First-principles data

With HSE06 on r2SCAN+rVV10 geometries, we obtain for Ga-substituted m-phase Hf$_{0.75}$Zr$_{0.25}$O$_{2}$ (P21/c) with a Ga cation fraction of 6.25% and a compensating O-vacancy fraction of 1.56% (zero external stress, random alloy modelled by one Hf$_{23}$Zr$_{7}$Ga$_{2}$O$_{63}$ SQS) (remark: not checked against measurements) an E$_{HOMO}$ − E$_{HOMO}$(polar Pca2_1 phase), anion-aligned of 0.05 eV and a CBO with respect to the polar Pca21 phase, aligned at the anions of 0.23 eV. Calculations on monoclinic (P21/c) ZrO2 with Mg on 3.12% of the cation sites and W on 3.12% of the cation sites (stress-free, one quasi-random Zr30MgWO64 cell) with HSE06 on r2SCAN+rVV10 geometries (remark: not checked against measurements) yield an E$_{HOMO}$ − E$_{HOMO}$(polar Pca2_1 phase), anion-aligned of -0.03 eV and a CBO with respect to the polar Pca21 phase, aligned at the anions of -0.10 eV.